First-principles data

## FeCoNi6 (space group R-3m)
PET-OMat-S (machine-learned potential) results
minimum optical phonon frequency ω_min at the Γ point (imaginary modes negative): 81.94 1/cm